compound	symmetry	case	functional	remark	result
extra Au atom in organosilicate glass (SiCOH) with one methyl group to each Si	-	charge 0, mean over cells' lowest sites	r2SCAN	not checked against measurements; the glass is a bond-switching model	solution energy (against bulk Au) 2.81 eV; solution energy (against a free Au atom) -0.62 eV
NbAl3	I4/mmm	Sc on Nb's site, rich limits set by the pure elements or spontaneous vacancies, ignoring other compounds	r2SCAN	not checked against measurements	solution energy (Nb-rich, Sc from bulk Sc) 0.73 eV; solution energy (Al-rich, Sc from bulk Sc) -1.20 eV
added Be atom in a-Ti₃₈B₂₅N₃₇	-	relaxed from the largest voids, mean over sites	RPBE on r2SCAN geometries	not checked against measurements; a learned potential made the glass	solution energy (against bulk Be) -0.16 eV
Ni₃Si	Pm3̄m, no. 221	substitutional Mo impurity at the Ni site	PBEsol on r2SCAN geometries	not checked against measurements	solution energy (against bulk Mo and bulk Ni) 1.71 eV
Ti₂N	P4₂/mnm, no. 136	Rh interstitial defect	r2SCAN	not checked against measurements	solution energy (against bulk Rh) 3.57 eV
HfC	Fm-3m	Zr on Hf's site	r2SCAN	not checked against measurements	solution energy (against bulk Zr and bulk Hf) 0.18 eV
one additional Ti atom in an amorphous SiOₓ network with x = 1.5	-	charge 0, mean over cells' lowest sites	PBEsol on r2SCAN geometries	not checked against measurements; the glass is a bond-switching model; the glass settled further in some cells	solution energy (against bulk Ti) 2.16 eV; solution energy (against a free Ti atom) -3.67 eV
MoP	P6̄m2, no. 187	substitutional Ge impurity at the Mo site, rich limits set by the pure elements or spontaneous vacancies, ignoring other compounds	r2SCAN	not checked against measurements	solution energy (Mo-rich, Ge from bulk Ge) 4.37 eV; solution energy (P-rich, Ge from bulk Ge) 2.96 eV
an extra Ga atom in amorphous Ru80P20	-	relaxed from the largest voids, mean over sites	r2SCAN	not checked against measurements; a learned potential made the glass	solution energy (against bulk Ga) 0.10 eV; solution energy at the easiest hop's saddle (against bulk Ga) 1.16 eV
AlV₂C	P6₃/mmc, no. 194	bound O–vacancy pair, with the vacancy on the V site,, O next to 3 Al and 1 V, including the vacancy's formation, O taken from O2 gas, removed V referred to the pure element	r2SCAN	not checked against measurements	solution energy (without zero-point energy) 0.03 eV; solution energy (with zero-point energy) 0.07 eV
additional Ni atom in organosilicate glass (SiCOH) with a 25% fraction of CH₂ bridging groups	-	charge +2, Fermi level at mid-gap, mean over cells' lowest sites	r2SCAN+rVV10 on r2SCAN geometries	not checked against measurements; the glass is a bond-switching model	solution energy (against bulk Ni) 5.11 eV; solution energy (against a free Ni atom) 0.26 eV
an extra Ag atom in borosilicate glass with four B to 15 Si	-	charge 0, mean over cells' lowest sites	r2SCAN	not checked against measurements; the glass is a bond-switching model	solution energy (against bulk Ag) 2.62 eV; solution energy (against a free Ag atom) -0.25 eV
added Sn atom in a-WSi₂	-	relaxed from the largest voids, mean over sites	r2SCAN	not checked against measurements; a learned potential made the glass	solution energy (against bulk Sn) 1.24 eV
MoC	P-6m2	Rh on Mo's site	RPBE on r2SCAN geometries	not checked against measurements	solution energy (against bulk Rh and bulk Mo) 1.74 eV
CuAl2	I4/mcm	Sb on Al's site, rich limits set by the pure elements or spontaneous vacancies, ignoring other compounds	PBEsol on r2SCAN geometries	not checked against measurements	solution energy (Cu-rich, Sb from bulk Sb) 0.40 eV; solution energy (Al-rich, Sb from bulk Sb) 0.67 eV
added Ga atom in a-Ta₅₀C₂₅N₂₅	-	relaxed from the largest voids, mean over sites	PBEsol on r2SCAN geometries	not checked against measurements; a learned potential made the glass; the glass settled further at some sites	solution energy (against bulk Ga) 0.48 eV
NiSi	Pnma, no. 62	O interstitial defect, most stable site, O taken from O2 gas	RPBE on rescaled r2SCAN geometries	not checked against measurements	solution energy (without zero-point energy) 0.35 eV; solution energy (with zero-point energy from r2SCAN) 0.38 eV
PtAl2	Fm-3m	Cu on Al's site, rich limits set by the pure elements or spontaneous vacancies, ignoring other compounds	PBEsol on r2SCAN geometries	not checked against measurements	solution energy (Pt-rich, Cu from bulk Cu) 0.11 eV; solution energy (Al-rich, Cu from bulk Cu) 1.41 eV
AlTiN₂	I4₁/amd, no. 141	substitutional vanadium impurity at the Ti site, an ordered alloy	RPBE on r2SCAN geometries	not checked against measurements	solution energy (against bulk V and bulk Ti) 1.16 eV
TiC	Fm3̄m, no. 225	substitutional Ca impurity at the Ti site, rich limits set by the pure elements or spontaneous vacancies, ignoring other compounds	PBEsol on r2SCAN geometries	not checked against measurements	solution energy (Ti-rich, Ca from bulk Ca) 4.45 eV; solution energy (C-rich, Ca from bulk Ca) 3.78 eV
ZrC	Fm3̄m, no. 225	substitutional Ta impurity at the Zr site	RPBE on r2SCAN geometries	not checked against measurements	solution energy (against bulk Ta and bulk Zr) 0.17 eV
added Ti atom in a-Si₃N₄	-	charge +3, Fermi level at mid-gap, mean over cells' lowest sites	r2SCAN+rVV10 on r2SCAN geometries	not checked against measurements; a learned potential made the glass; the guest binds to a flaw of the glass in some cells	solution energy (against bulk Ti) 0.90 eV; solution energy (against a free Ti atom) -3.98 eV
RuSi	Pm3̄m, no. 221	substitutional Os impurity at the Si site, rich limits set by the pure elements or spontaneous vacancies, ignoring other compounds	r2SCAN	not checked against measurements; may not be converged with the cell's size	solution energy (Ru-rich, Os from bulk Os) 3.68 eV; solution energy (Si-rich, Os from bulk Os) 3.95 eV
IrO₂	P4₂/mnm, no. 136	S interstitial defect, most stable site, S takes a site of O and pushes that atom out, S next to 1 O, host O displaced off the lattice sites, S taken from S2 gas	PBEsol on rescaled r2SCAN geometries	not checked against measurements	solution energy (without zero-point energy) 3.30 eV; solution energy (with zero-point energy from r2SCAN) 3.38 eV
NbC	Fm-3m	In on C's site	optB86b-vdW on r2SCAN geometries	not checked against measurements	solution energy (against bulk In and diamond) 6.81 eV
NbN	P6̄m2, no. 187	substitutional Pt impurity at the Nb site	r2SCAN	not checked against measurements	solution energy (against bulk Pt and bulk Nb) 4.78 eV
added Sn atom in a-HfO₂	-	charge +3, Fermi level at mid-gap, mean over cells' lowest sites	r2SCAN	not checked against measurements; a learned potential made the glass; the glass settled further in some cells	solution energy (against bulk Sn) 2.10 eV; solution energy (against a free Sn atom) -1.03 eV
Nb₄N₃	I4/mmm, no. 139	O at a vacancy trap on the N sublattice, the lowest of the inequivalent N sites, O next to 6 Nb, including the vacancy's formation, O taken from O2 gas, removed N referred to the pure element	r2SCAN	not checked against measurements	solution energy (without zero-point energy) -1.32 eV; solution energy (with zero-point energy) -1.30 eV
HfAl₂O₅ (amorphous)	-	one Ar atom, at one cell's lowest site, centred 0.74 Å from the nearest atom of the undisturbed glass, closest contact Ar to O 2.59 Å	rev-vdW-DF2 on r2SCAN+rVV10 geometries	not checked against measurements; a learned potential made the glass; bonds of the glass change; counted from a lower form of the glass	solution energy (from the free gas, negative if bound) 2.06 eV
RhSi	Pnma, no. 62	Co interstitial defect	PBEsol on r2SCAN geometries	not checked against measurements	solution energy (against bulk Co) 1.63 eV
added Mo atom in a-W₂C	-	relaxed from the largest voids, mean over sites	RPBE on r2SCAN geometries	not checked against measurements; a learned potential made the glass; an estimate, as the glass settled further at some sites	solution energy (against bulk Mo) 0.96 eV
TaSi2	P6222	S trapped at a vacancy of Ta, S next to 5 Si and 1 Ta, including the vacancy's formation, S taken from S2 gas, removed Ta referred to the pure element	PBEsol on rescaled r2SCAN geometries	not checked against measurements	solution energy (without zero-point energy) 3.44 eV; solution energy (with zero-point energy from r2SCAN) 3.47 eV